{"formula": "Cu2AgAu", "sg": "P2/m", "xc": "EAM (force field)", "modulus of rigidity (Hill average) [GPa]": 33.97, "E_VRH [GPa]": 94.04, "VRH Poisson's ratio": 0.384, "speed of sound (longitudinal, polycrystalline) [km/s]": 3.853, "transverse acoustic velocity vT in polycrystalline form [km/s]": 1.670, "elastic Debye temperature θD [K]": 229.2}
{"formula": "tetragonal Be2Mg2SeTe3", "sg": "P-4m2, #115", "xc": "PBEsol", "modulus of rigidity (Hill average) [GPa]": 18.37, "E_VRH [GPa]": 49.01, "C11 [GPa]": 83.15, "C12 [GPa]": 21.10, "C13 [GPa]": 38.97}
{"formula": "orthorhombic CdSnPSb", "sg": "I2_12_12_1, #24", "xc": "PBEsol", "modulus of rigidity (Hill average) [GPa]": 22.00, "E_VRH [GPa]": 57.76, "VRH Poisson's ratio": 0.312, "speed of sound (longitudinal, polycrystalline) [km/s]": 3.856, "transverse acoustic velocity vT in polycrystalline form [km/s]": 2.014, "elastic Debye temperature θD [K]": 217.4}
{"formula": "monoclinic LaN2", "sg": "C2/c, #15", "xc": "SevenNet-0 (machine-learned potential)", "modulus of rigidity (Hill average) [GPa]": 30.34, "E_VRH [GPa]": 83.32, "VRH Poisson's ratio": 0.373, "speed of sound (longitudinal, polycrystalline) [km/s]": 4.880, "transverse acoustic velocity vT in polycrystalline form [km/s]": 2.195, "elastic Debye temperature θD [K]": 301.1}
{"formula": "monoclinic Ga4AlBN2As4", "sg": "Cm, #8", "xc": "PET-OMat-S (machine-learned potential)", "modulus of rigidity (Hill average) [GPa]": 46.43, "E_VRH [GPa]": 117.8, "highest Γ-point phonon frequency of the simulation cell [cm⁻¹]": 604.0, "Ga2AlNAs2–Ga2BNAs2 mixing energy (P3m1 endmembers as reference) [meV atom⁻¹]": 17.78, "VRH Poisson's ratio": 0.269, "Vickers hardness HV from an empirical formula [GPa]": 7.011}
{"formula": "AgBiTe2", "sg": "R-3m", "xc": "PET-OMAD-S (machine-learned potential)", "modulus of rigidity (Hill average) [GPa]": 18.17, "E_VRH [GPa]": 48.67, "C11 [GPa]": 77.01, "C12 [GPa]": 35.36, "C13 [GPa]": 42.94, "C33 [GPa]": 58.73}
{"formula": "cubic ZrZn7", "sg": "Fm-3m, #225", "xc": "PET-MAD-S 1.6 (machine-learned potential)", "modulus of rigidity (Hill average) [GPa]": 17.41, "E_VRH [GPa]": 48.67, "C11 [GPa]": 85.94, "C12 [GPa]": 75.87, "C44 [GPa]": 37.24, "VRH Poisson's ratio": 0.398}
{"formula": "cubic Pd4InGa3Sn4", "sg": "P-43m, #215", "xc": "PET-OMat-S (machine-learned potential)", "modulus of rigidity (Hill average) [GPa]": 12.22, "E_VRH [GPa]": 34.74, "highest Γ-point phonon frequency of the simulation cell [cm⁻¹]": 175.9, "PdInSn–PdGaSn mixing energy (F-43m endmembers as reference) [meV atom⁻¹]": 4.070, "VRH Poisson's ratio": 0.422, "speed of sound (longitudinal, polycrystalline) [km/s]": 3.373}